Calculated properties

bare Ru(0001), full inhibitor layer of imidazole (bound by imidazole → C3H3N2* + ½ H2), 1.57 nm² cell, 4.4 molecules per nm² by RPBE//r2SCAN+rVV10 (remark: r2SCAN+rVV10 missed its lab check on layers' densities and losses; this form may be reached only by further steps) => mean reaction energy per molecule 0.44 eV
clean TiN(100), RuO4 adsorbed on a full inhibitor layer of methanesulfonic acid (bound by MeSO3H → CH3SO3* + ½ H2; 5.6 per nm²), less one molecule per cell,, 1.78 nm² cell, gas at 10 Pa by transition-state theory on r2SCAN+rVV10 (remark: not checked against measurements; with estimated vibrations) => log10 of the equilibrium fractional coverage by the intact molecule, ignoring reactions (250 °C) 0.0
clean molybdenum (110) surface, reaction Mo(CO)6 → Mo(CO)6* (between the inhibitors) at a full inhibitor layer of trimethylamine (bound by NMe3 → C3H8N* + ½ H2; 3.3 per nm²), 1.54 nm² cell, gas at 10 Pa by transition-state theory on optB88-vdW//r2SCAN+rVV10 (remark: not checked against measurements; from a constrained structure, not a true saddle; the top may be a constrained point on the way into the layer; the top may be too high; with estimated vibrations) => log10 of the rate constant of the reaction from the adsorbed state in s⁻¹ (250 °C) 5.9
amorphous SiO2 with 4.1 OH per nm², SiH2I2 adsorbed on a full inhibitor layer of (dimethylamino)trimethylsilane (bound by SiMe3(NMe2) + H* → SiC3H9* + C2H7N; 2.8 per nm²), less one molecule per cell,, 1.45 nm² cell by transition-state theory on optB88-vdW//r2SCAN+rVV10 (remark: not checked against measurements; one patch of a glass that a learned potential made; the slab has a lower form; with estimated vibrations) => log10 of the rate constant of molecular desorption in s⁻¹ (250 °C) 11.7, log10 of the rate constant of molecular desorption in s⁻¹ (400 °C) 12.9
rutile SnO2(110) terminated by 4.7 terminal and 4.7 bridging OH groups per nm², reaction O-H* + MoF6 → O-MoF5* + HF, 1.29 nm² cell, gas at 10 Pa by transition-state theory on r2SCAN+rVV10 (remark: this method missed its lab check on sticking probabilities; a lower path may exist; a proton moves first, over the path's highest saddle; includes a surface proton's move; other bonds change too; sensitive to the slab's thickness) => Arrhenius activation energy of the reaction from the adsorbed state (250 °C) 0.38 eV, log10 of the prefactor of the reaction from the adsorbed state in s⁻¹ (250 °C) 13.5, log10 of the rate constant of the reaction from the adsorbed state in s⁻¹ (250 °C) 9.8
amorphous Si3N4 film surface with NH2 and NH site densities of 4.3 and 4.3 nm⁻², respectively, bis(cyclopentadienyl)nickel adsorbed, 1.16 nm² cell by r2SCAN+rVV10 (remark: not checked against measurements; one patch of a glass that a learned potential made; the slab has a lower form) => molecular adsorption energy (negative if bound) -0.72 eV
clean copper (111) surface, reaction C2H5S2* → C2H4S + SH* at a full inhibitor layer of 1,2-ethanedithiol (bound by ethanedithiol → C2H5S2* + ½ H2; 6.1 per nm²), 1.48 nm² cell by optB88-vdW//r2SCAN+rVV10 (remark: r2SCAN+rVV10 missed its lab check on layers' densities and losses) => reaction energy (to the adsorbed products) 0.93 eV, reaction energy (to the separated products) 1.52 eV, desorption energy of the gaseous product 0.59 eV
non-crystalline HfO2 with an areal fluorine density of 6.7 atoms nm⁻², HfCl4 adsorbed on a full inhibitor layer of aniline (bound by aniline → aniline*; 3.3 per nm²), less one molecule per cell,, 1.19 nm² cell by HSE06-D3(BJ)//r2SCAN+rVV10 (remark: not checked against measurements; includes a rearrangement of the surface; it binds more strongly between the inhibitors; one patch of a glass that a learned potential made; the slab has a lower form) => molecular adsorption energy (negative if bound) -1.66 eV